Computed values

When CLa3Sn (310) (Pm-3m, #221) is calculated with r2SCAN+rVV10, the surface formation energy is 1.07 J/m².